formula & case & theory & remark & initial-state Ga 1s core-level shift (CLS) from the mean Ga binding energy in the defect-free film [eV] & initial-state ΔBE(Ga 1s) vs. the same atom without the defect [eV] \\
\hline
low-density a-InGaZnO$_4$ (ρ = 5.24 g/cm³) & Ga atom (with a share of the trapped electrons; neighbours O at 1.90, 1.92 and 1.95 Å; nearest metal Zn at 2.55 Å; 1.58 Å from the defect) at an O vacancy (charge 0; the missing O was bonded to 1 Ga and 2 Zn; nearest metals Ga at 1.6 Å, Zn at 1.7 Å, Zn at 2.1 Å, Zn at 2.9 Å and Ga at 3.0 Å) & r²SCAN & not checked against measurements; a learned potential made the glass; includes a lasting rearrangement of the glass; with the core hole its sign may differ & -0.01 & 0.08 \\
Ga$_2$O$_3$ with an amorphous structure & Ga atom (bonded to 5 O; to 6 O without the defect; 2.13 Å from the defect) at an O vacancy holding one H (charge +1; as H on metal; the missing O was bonded to 4 Ga; nearest metals Ga at 1.8 Å, Ga at 2.1 Å, Ga at 2.2 Å, Ga at 2.3 Å and Ga at 3.4 Å) & r²SCAN & not checked against measurements; a learned potential made the glass; without the cell's charged background, about 0.2 eV higher per unit of positive charge; with the core hole its sign may differ & 0.53 & 0.50 \\